First-principles data

Crystal & Symmetry & Theory & Result \\
\hline
InNi$_{2}$CoC & P4/mmm & DFT-r2SCAN & optical dielectric constant (real part, 633 nm) 2.6; optical dielectric constant (imaginary part, 633 nm) 14 \\
Zr$_{4}$CoS$_{8}$ & C2/m & DFT-r2SCAN & Fermi-level DOS projected onto Co 3d orbitals (per eV per Co atom) 0.27; Fermi-level DOS projected onto Zr 4d orbitals (per eV per Zr atom) 0.72; Fermi-level DOS projected onto S 3p orbitals (per eV per S atom) 0.090 \\
TiSb$_{3}$P$_{6}$O$_{24}$ & R3 & r²SCAN+U & mean Bader effective charge Q$_{B}$ of Ti 2.53 e; mean Bader effective charge Q$_{B}$ of Sb 3.10 e; mean Bader effective charge Q$_{B}$ of P 3.91 e; mean Bader effective charge Q$_{B}$ of O -1.47 e \\
MgTiPt6 & P4/mmm & DFT-r2SCAN & bulk modulus B 231 GPa \\
Mo$_{3}$Ta$_{4}$Ti$_{4}$ & C2/m & DFT-r2SCAN & heat of formation -0.06 eV atom⁻¹ \\
Au$_{6}$Zr$_{2}$Mg & C2/m & DFT-r2SCAN & Mg–Au nearest-neighbor distance 2.85 Å; Zr–Au nearest-neighbor distance 2.87 Å \\
Rh$_{5}$Mo$_{4}$V & Pmmm & DFT-r2SCAN & Fermi-level DOS projected onto V 3d orbitals (per eV per V atom) 1.20; Fermi-level DOS projected onto Mo 4d orbitals (per eV per Mo atom) 0.63; Fermi-level DOS projected onto Rh 4d orbitals (per eV per Rh atom) 0.36 \\
Ti$_{2}$NpNa$_{3}$S$_{6}$ & C2/m & DFT-r2SCAN & plasma energy ħω_p 1.43 eV; rms electron group velocity at E$_{F}$ 1.91 ×10⁵ m/s; product of electrical resistivity ρ and carrier mean free path λ 51.2 ×10⁻¹⁶ Ω m²; smallest intraband plasma frequency 0.36 eV; maximum Drude plasma frequency 1.93 eV; product of resistivity and electron mean free path along the most favourable axis 27.2 ×10⁻¹⁶ Ω m² \\
filled skutterudite Os$_{4}$NdSb$_{12}$ & - & DFT-r2SCAN & unscreened Drude ħω_p 1.89 eV; energy of the lowest plasmon mode 16.65 eV; solar energy absorption of an opaque layer 53 %; visible light transmittance of a 10 nm film 22 %; interband ε$_{2}$ averaged over 800–2500 nm 9.6 \\
AgBaSi$_{3}$ & I4mm & DFT-r2SCAN & V/N 21.0 A^3/atom \\
Y3BiS2 & P-3m1 & DFT-r2SCAN & computed energy band gap 0.00 eV \\
La4Mg & I4/mmm & DFT-r2SCAN & unscreened Drude ħω_p 3.06 eV; minimum principal-axis bare plasma energy ħω_p,min 2.28 eV; energy of the lowest plasmon mode 9.84 eV; localised surface plasmon Q factor (−ε$_{1}$/ε$_{2}$) for 633 nm light 0.35; solar energy absorption of an opaque layer 35 %; visible light transmittance of a 10 nm film 21 % \\